Calculated properties

With HSE06 hybrid DFT, we obtain for a Va_N-Zn_Al pair in w-AlN (charge -1, spin 1/2, about Cs symmetry, nucleus: Al with 4 N at 1.87 to 1.90 Å, 5.9 Å from the atom with the most spin, mean of 2 alike) (remark: the isotropic part lacks core polarization) an a_iso(²⁷Al) of 12.9 MHz and a ²⁷Al anisotropic hyperfine constant b (A∥ = a + 2b) of 1.17 MHz.